According to PBEsol, Ni₃AgIn₈ in P422 (remark: doubtful: it includes the strain energy of another functional's geometry) has an excess enthalpy over a mechanical mixture of I4/mcm AgIn₂ and I4/mcm NiIn₂ of 19.97 meV/atom.